DFT results

Calculations on Na2BaMg(PO4)2 (P-3m1) with r²SCAN yield a field gradient Vzz (Na) of -0.037 ×10²¹ V/m², a field gradient's asymmetry (Na) of 0.00, a quadrupole coupling size (Na) of 0.093 MHz, a highest NQR line (Na) of 0.046 MHz, a field gradient Vzz (Ba) of -13.0 ×10²¹ V/m² and a field gradient's asymmetry (Ba) of 0.00.
Calculations on tetragonal Mg5IrAg (P4/mmm, #123) with r²SCAN yield a field gradient Vzz (Ag) of 8.43 ×10²¹ V/m² and a field gradient's asymmetry (Ag) of 0.00.
With r2SCAN+rVV10, we obtain for Sr8Bi2Sb3 (Cmmm) a field gradient Vzz (Bi) of -13.7 ×10²¹ V/m², a field gradient's asymmetry (Bi) of 0.57, a quadrupole coupling size (Bi) of 140 MHz and a highest NQR line (Bi) of 22.7 MHz.
With r²SCAN, we obtain for cubic YbB12 (Fm-3m, #225) a field gradient Vzz (B) of 1.23 ×10²¹ V/m², a field gradient's asymmetry (B) of 0.91, a quadrupole coupling size (B) of 1.21 MHz and a highest NQR line (B) of 0.685 MHz.
Calculations on rhombohedral Rh4AlSi3 (R3, #146) with r²SCAN yield a field gradient Vzz (Al) of -1.45 ×10²¹ V/m², a field gradient's asymmetry (Al) of 0.00, a quadrupole coupling size (Al) of 5.14 MHz, a highest NQR line (Al) of 1.54 MHz, a field gradient Vzz (Si) of -2.45 ×10²¹ V/m² and a field gradient's asymmetry (Si) of 0.30.
Calculations on trigonal Pd2AuTe3 (P-3m1, #164) with r²SCAN yield a field gradient Vzz (Te) of 19.5 ×10²¹ V/m² and a field gradient's asymmetry (Te) of 0.48.
Calculations on tetragonal La2Pt3Al4Sn (P-4m2, #115) with r²SCAN yield a field gradient Vzz (La) of 7.21 ×10²¹ V/m², a field gradient's asymmetry (La) of 0.67, a quadrupole coupling size (La) of 35.9 MHz, a highest NQR line (La) of 7.33 MHz, a field gradient Vzz (Sn) of -19.9 ×10²¹ V/m² and a field gradient's asymmetry (Sn) of 0.00.
Calculations on NaLi5Sn4 (R3m) with r²SCAN yield a field gradient Vzz (Na) of 0.43 ×10²¹ V/m², a field gradient's asymmetry (Na) of 0.00, a quadrupole coupling size (Na) of 1.09 MHz and a highest NQR line (Na) of 0.547 MHz.
With r2SCAN+rVV10, we obtain for monoclinic Rb2ThCl6 (P21/c, #14) a field gradient Vzz (Rb) of 1.00 ×10²¹ V/m², a field gradient's asymmetry (Rb) of 0.86, a quadrupole coupling size (Rb) of 3.21 MHz, a highest NQR line (Rb) of 1.79 MHz, a field gradient Vzz (Th) of 5.87 ×10²¹ V/m² and a field gradient's asymmetry (Th) of 0.72.
With r2SCAN+rVV10, we obtain for tetragonal K5CuPoO2 (P4/mmm, #123) a field gradient Vzz (Cu) of -9.80 ×10²¹ V/m², a field gradient's asymmetry (Cu) of 0.00, a quadrupole coupling size (Cu) of 52.2 MHz, a highest NQR line (Cu) of 26.1 MHz, a field gradient Vzz (Po) of 8.33 ×10²¹ V/m² and a field gradient's asymmetry (Po) of 0.00.
With r²SCAN, we obtain for tetragonal Sc2Rh4InGa (P4/mmm, #123) a field gradient Vzz (Ga) of -0.23 ×10²¹ V/m², a field gradient's asymmetry (Ga) of 0.00, a quadrupole coupling size (Ga) of 0.965 MHz and a highest NQR line (Ga) of 0.483 MHz.
With r2SCAN+rVV10, we obtain for Cs2SbI5 (I4mm) a field gradient Vzz (Cs) of 1.83 ×10²¹ V/m², a field gradient's asymmetry (Cs) of 0.54, a quadrupole coupling size (Cs) of 0.152 MHz, a highest NQR line (Cs) of 0.031 MHz, a field gradient Vzz (Sb) of -10.3 ×10²¹ V/m² and a field gradient's asymmetry (Sb) of 0.00.
With r2SCAN+rVV10, we obtain for monoclinic C13H15BrF4N2 (Cc, #9) a field gradient Vzz (Br) of 1.76 ×10²¹ V/m², a field gradient's asymmetry (Br) of 0.32, a quadrupole coupling size (Br) of 13.2 MHz and a highest NQR line (Br) of 6.69 MHz.
Calculations on orthorhombic Sr2LaCu2GaO7 (Ima2, #46) with r²SCAN yield a field gradient Vzz (Ga) of -9.09 ×10²¹ V/m², a field gradient's asymmetry (Ga) of 0.12, a quadrupole coupling size (Ga) of 37.6 MHz and a highest NQR line (Ga) of 18.8 MHz.
Calculations on monoclinic La2W3Si4 (P21/c, #14) with r²SCAN yield a field gradient Vzz (La) of 13.7 ×10²¹ V/m², a field gradient's asymmetry (La) of 0.42, a quadrupole coupling size (La) of 68.3 MHz and a highest NQR line (La) of 14.4 MHz.
With r²SCAN, we obtain for tetragonal Ta4Cr3Mn (P4/mmm, #123) a field gradient Vzz (Mn) of -1.37 ×10²¹ V/m², a field gradient's asymmetry (Mn) of 0.00, a quadrupole coupling size (Mn) of 11.0 MHz and a highest NQR line (Mn) of 3.29 MHz.